Task: estimate the B3LYP-D4/C-PCM result for the transition state in the aqueous cleavage of the Zn-S bond of Zn(OH)(H2O)2-SH (a cluster model of ZnS) by OH⁻ (3 further explicit waters, etchant at 1 mol/L, hydrolysis; at this point: Zn-O forms and Zn-S breaks).
Answer: zinc–sulfur separation along the bond to the leaving group 3.098 Å, imaginary frequency magnitude 77 cm-1, bond-forming Zn–O distance 2.186 Å and angle between the forming bond and the leaving-group bond 158 deg